Computed values

At the PBE0 level, zinc-blende SZn [No. 216] shows an ω_max(Γ) with LO-TO splitting of 347 1/cm and a LO phonon frequency at Γ of 347 1/cm. In experiments on it, the zone-centre LO phonon is 350 cm⁻¹ (zincblende, 298 K, Raman scattering).